Computed values

We ran PBEsol on B substituting for Si in Sr2ZnSi2O7 (P-421m) (1 in 8) and found that its total magnetic moment per cell is 1 μ_B and its maximum local spin moment is 0.309 μ_B.
When tin at the gallium position in a sheet of RhGaSe$_{3}$ (1 in 4) is calculated with PBEsol (remark: doubtful), the total magnetic moment per cell is 0.301 μ_B and the maximum local spin moment is 0.043 μ_B.
We ran revTPSS on a neutral selenium monovacancy in monoclinic CaFeOSe (P2$_{1}$) (32-atom cell) (remark: doubtful) and found that its total magnetic moment per cell is 4 μ_B and its maximum local spin moment is 3.273 μ_B.
When a neutral niobium monovacancy in orthorhombic K$_{3}$NbSe$_{2}$Te$_{2}$ (Fmm2) (32-atom cell) is calculated with PBEsol, the total magnetic moment per cell is 1 μ_B and the maximum local spin moment is 0.195 μ_B.
We ran r²SCAN on molybdenum at the rhenium position in trigonal nickel perrhenate (NiRe$_{2}$O$_{8}$) (P$\bar{3}$m1) (1 in 6) and found that its total magnetic moment per cell is 7 μ_B and its maximum local spin moment is 1.813 μ_B.
We ran vdW-DF2 on indium at the zinc position (site 4 of 4) in trigonal ordered Mg$_{0.5}$Zn$_{0.5}$S$_{0.625}$Se$_{0.375}$ (P3m1) (1 in 12) (remark: doubtful) and found that its total magnetic moment per cell is 0.002 μ_B and its maximum local spin moment is 0.000 μ_B.
We ran PBEsol on Nb substituting for Te in K2TeS3 (P21/c) (1 in 4) (remark: doubtful: the moment doesn't fit the electron count, so bands are partly filled on this k-mesh) and found that its total magnetic moment per cell is 0.501 μ_B and its maximum local spin moment is 0.147 μ_B.
We ran r²SCAN on chlorine at the oxygen position (site 3 of 3) in monoclinic NaFeSe$_{2}$O$_{8}$ (C2/m) (1 in 24) and found that its total magnetic moment per cell is 14 μ_B and its maximum local spin moment is 3.941 μ_B.